Computed values

r2SCAN+U gives cubic LaMn3Cr4O12 (Im-3, cubic) an electron density of states mass of 23 m_e, an effective density of conduction states at 300 K of 2.7e+21 per cm³, a distance to the next conduction band of its spin of 0.00 eV, a hole mass of 3.8 m_e, a hole density of states mass of 7.8 m_e and an effective density of valence states at 300 K of 5.5e+20 per cm³.

r2SCAN+U gives MgV3O6 (P1) a bulk modulus of 103 GPa.

r2SCAN shifted to the HSE06 gap gives orthorhombic RbKBeH4 (Cmcm, orthorhombic) a refractive index at long wavelengths of 1.60, an electronic permittivity of 2.55, a refractive index at 589 nm of 1.63, a birefringence at long wavelengths of 0.010, a birefringence at 589 nm of 0.013 and a Abbe number of 30.

r2SCAN gives Ti3IrPtIn3 (P-6) a mean field temperature of 126 K, a Curie Weiss temperature of 107 K and a magnon bandwidth of 274 meV.

r2SCAN+rVV10 predicts that triclinic Ac6CrSi2S14 (P1, triclinic) has an electrons per atom (filled shells, S 3p) of 4.6 and a band centre from the valence band top (filled shells, S 3p) of -3.49 eV.

r2SCAN gives triclinic Ag2PdGaF6 (P-1, triclinic) a mean Bader charge (Ag) of 0.73 e, a mean Bader charge (Pd) of 0.79 e, a mean Bader charge (Ga) of 2.19 e and a mean Bader charge (F) of -0.74 e.

r2SCAN shifted to the HSE06 gap predicts that ErMo2SbO9 (C2/c) (remark: 4f levels left out) has an onset of direct absorption at 1 per μm of 4.33 eV, a calculated onset above band gap of 0.12 eV, an onset of direct absorption at 10 per μm of 4.55 eV, a direct absorption at 589 nm of 0.00 per μm and an efficiency of an ideal solar cell 0.5 μm thick by direct absorption of 0.0 %.

r2SCAN shifted to the HSE06 gap gives orthorhombic CsRb2PtO4 (Immm, orthorhombic) a calculated onset above band gap of 0.07 eV, an onset of direct absorption at 10 per μm of 2.42 eV, a direct absorption at 589 nm of 0.00 per μm and an efficiency of an ideal solar cell 0.5 μm thick by direct absorption of 12.4 %.

r2SCAN gives tetragonal ScNi4Sn6 (I-42m, tetragonal) a states at the Fermi level of 0.50 per eV per atom.

r2SCAN predicts that SrPdAl (Pnma) has a permittivity at 633 nm (ε1) of -4.9 and a permittivity at 633 nm (ε2) of 14.

r2SCAN predicts that rhombohedral CaLa4Mg2 (R-3m, rhombohedral) (remark: metallic, and in good metals electrons carry most of the heat) has a bulk over shear modulus of 1.95, a longitudinal sound speed of 3.27 km/s, a transverse sound speed of 1.80 km/s, a mean sound speed of 2.01 km/s, a Debye temperature of 183 K and a minimum lattice thermal conductivity of 0.36 W/(m K).

r2SCAN+rVV10 gives orthorhombic SnAtBr (Pnma, orthorhombic) a field gradient Vzz (Sn) of -6.29 ×10²¹ V/m², a field gradient's asymmetry (Sn) of 0.71, a field gradient Vzz (At) of -74.5 ×10²¹ V/m², a field gradient's asymmetry (At) of 0.01, a field gradient Vzz (Br) of 15.9 ×10²¹ V/m² and a field gradient's asymmetry (Br) of 0.17.